Simulation summary

Formula	System	Theory	Remark	Result
Ti-substituted Ta site in an a-Ta2O5 stack with TiN(001) electrodes on both sides and 5.2 more O per square nanometre	2.6 Å from the outermost electrode layer at interface 1, site with 1 N + 6 O nearest neighbours, areal density 8.6×10¹³ cm⁻²	LAK	one site in one model	number of electrons transferred from the defect to the electrode (Bader) -0.35; Q_Bader(Ti) 2.37 e
Nb_Hf in the TiN(001)/m-HfO2(010)/TiN(001) stack with 7.5 excess O per nm²	at interface 1, 3.0 Å from the electrode's outer plane, bonded to 7 O, 9.4×10¹³ per cm²	DFT-HSE06	one site in one model	number of electrons transferred from the defect to the electrode (Bader) 0.38; Q_Bader(Nb) 2.90 e